Computed values

Crystal	Case	Theory	Remark	Result
hydroxylated α-cristobalite SiO₂(101) with 4.9 single silanols per nm²	reaction O-H* + Sn(tBu)(NMe2)3 → O-Sn(tBu)(NMe2)2* + HNMe2 (first ligand exchange), 1.63 nm² cell	rev-vdW-DF2//r2SCAN+rVV10	not checked against measurements	precursor-state adsorption energy before reaction (negative = bound) -1.31 eV; E_rxn (separated products vs. separated reactants) -1.46 eV; energy of the separated products relative to the separated reactants, at the best site found -1.59 eV; reaction energy from separated reactants to adsorbed products, before desorption -1.78 eV; product desorption energy 0.32 eV
Si(111) terminated with one H per outermost Si atom	etch step Cl2(g) → Cl (on a further Si) + Cl (on a further Si), with the surface's Si-Si and Si-Si parted (the first reaction of Cl2 near the Ge-Si back bond of (*Si)GeCl3), 1.15 nm² cell	rev-vdW-DF2//r2SCAN+rVV10	not checked against measurements	adsorption energy of the unreacted molecule (negative = exothermic) -0.27 eV; reaction energy relative to the separated reactants -0.79 eV